Computed values

compound, space group, functional, C 2p electron count per atom (filled states), C 2p-band center vs. VBM (occupied states) [eV], O 2p electron count per atom (filled states), O 2p-band center vs. VBM (occupied states) [eV]
monoclinic C₄H₁₂CuN₂O₄, "P2₁/c, No. 14", r2SCAN+rVV10, 2.5, -5.74, 4.7, -3.97